Computed values

compound, symmetry, case, theory, result
Ni2AlAs, "Pmc2_1, #26", -, GGA-PBE, lattice constant a 3.594 Å; lattice constant b 5.679 Å; lattice constant c 5.318 Å; density 6.709 g/cm³; mean distance to the nearest neighbour 2.365 Å; shortest distance from Al to its first shell of neighbours 2.401 Å
MnCo2Ni, "Pmm2, #25", -, GGA-PBE, lattice constant a 2.522 Å; lattice constant b 3.501 Å; lattice constant c 5.040 Å; density 8.638 g/cm³; mean distance to the nearest neighbour 2.462 Å
ordered Ge1.5Si1.5N4, "Cc, #9", (001) in-plane biaxial strain of -1.2%, GGA-PBE, lattice constant a 7.956 Å; lattice constant b 13.74 Å; lattice constant c 5.874 Å; density 4.285 g/cm³; mean distance to the nearest neighbour 1.764 Å; shortest distance from N to its first shell of neighbours 1.722 Å
GaInNAs, "R3m, #160", -, rVV10, lattice constant a 3.166 Å; lattice constant c 26.66 Å; density 5.888 g/cm³; mean distance to the nearest neighbour 2.183 Å; shortest distance from Ga to its first shell of neighbours 1.947 Å; longest distance from Ga to its first shell of neighbours 1.947 Å